Simulation summary

Formula & Space group & System & Theory & Result \\
\hline
Sc5Si3 & P63/mcm & Cu substituting for Si, 1 in 12 & r2SCAN meta-GGA & lattice parameter a 7.888 Å; c-axis lattice parameter 5.832 Å; average distance from the impurity site to the 11 nearest atoms 2.958 Å; volume change per atom 0.115 % \\
Y₂Pt₃AlGe₄ & P4̄m2, no. 115 & - & r2SCAN+SOC & near-Fermi-level density of states (DOS, window half-width ≈ 0.4 eV) 0.251 states/eV per atom \\